WC run on Pb3CdTaP4 (space group P-43m), at 8 GPa finished: density of states within about 0.2 eV of the Fermi energy = 0.535 states/eV per atom
PBEsol run on alpha-Ti2O3 (remark: doubtful) finished: density of states within about 0.2 eV of the Fermi energy = 0.406 states/eV per atom
LAK run on VO2(R) finished: density of states within about 0.2 eV of the Fermi energy = 0.427 states/eV per atom, spin polarization near EF = 100 %, maximum local spin moment = 1.116 μ_B
revPBE run on HfZrN2 (space group P4/mmm) finished: density of states within about 0.2 eV of the Fermi energy = 0.301 states/eV per atom, average Fermi velocity = 10.40 10⁵ m/s
WC run on BaFeO3 (space group Pm-3m), +0.75% shear strain between [001] and [110] finished: density of states within about 0.2 eV of the Fermi energy = 0.215 states/eV per atom, spin polarization near EF = -14.83 %, maximum local spin moment = 2.918 μ_B, ΔE vs. the undeformed cell = 0.263 meV per atom, shearing stress = 0.938 GPa
PBE+D3(BJ) run on TaTiTe4 (space group P-3m1), -4.5% uniaxial deformation along [11-20] finished: density of states within about 0.2 eV of the Fermi energy = 0.630 states/eV per atom, ΔE vs. the undeformed cell = 15.21 meV per atom, uniaxial stress (tension positive) = -4.009 GPa
PBE run on Mg3Au3GaSb (space group R3m), on the lattice of Ag3Au3GaSb finished: density of states within about 0.2 eV of the Fermi energy = 0.309 states/eV per atom
r2SCAN run on ordered Sn0.25Ge0.75 (space group P6_3mc) finished: density of states within about 0.2 eV of the Fermi energy = 0.032 states/eV per atom
PBE run on CrMoC2S2 (space group P2/m) finished: density of states within about 0.2 eV of the Fermi energy = 0.547 states/eV per atom
TPSS run on Sn2CuIn (space group P-6m2), with the lattice vectors of AuCuSn2 finished: density of states within about 0.2 eV of the Fermi energy = 0.385 states/eV per atom
LDA (VWN) run on SnCdS2 (space group P4mm) (remark: doubtful) finished: density of states within about 0.2 eV of the Fermi energy = 0.155 states/eV per atom
r2SCAN+rVV10 run on GeSi3C4 (space group Pmm2), -3% biaxial strain in the (001) plane finished: density of states within about 0.2 eV of the Fermi energy = 0.184 states/eV per atom, ΔE vs. the undeformed cell = 25.33 meV per atom, mean biaxial stress (tension positive) = -12.63 GPa